{"compound": "reaction SiCH3* + H* → CH4* + Si* on Si-terminated C54-TiSi2(111)", "method": "optB88-vdW//rev-vdW-DF2", "remark": "not checked against measurements; the surface itself rearranges", "reaction energy E_rxn, non-interacting separate adsorbates [eV]": 0.08}
{"compound": "amorphous HfO2 with 6.7 OH per 100 Å² of surface", "system": "reaction Si(nBu)(OH)3 → Si(nBu)(OH)2* + OH* (Si(nBu)(OH)3 = butyltrihydroxysilane), 1.19 nm² supercell", "method": "HSE06-D3(BJ)//r2SCAN+rVV10", "remark": "r2SCAN+rVV10 missed its lab check on barriers; one patch of a glass that a learned potential made; other bonds change too", "activation barrier relative to the adsorbed state [eV]": 0.79, "transition-state energy relative to the separated reactants [eV]": -1.22}